Task: estimate the r2SCAN on HSE06 geometries result for Ti on In's site next to interstitial O in bixbyite In2O3 in Ia-3 (charge +2, spin 1/2, on the In site with 6 O at a mean 2.19 Å, about C1 symmetry).
Answer: net spin on all the In atoms -0.01 electrons, net spin on all the O atoms 1.03 electrons and net spin on all the Ti atoms -0.02 electrons

Task: estimate the PBEsol on HSE06 geometries result for Si on P's site in zinc-blende InP in F-43m (charge 0, spin 1/2, about Cs symmetry) (remark: sensitive to the k-mesh).
Answer: net spin on all the In atoms 0.13 electrons, net spin on all the P atoms 0.71 electrons and net spin on all the Si atoms 0.15 electrons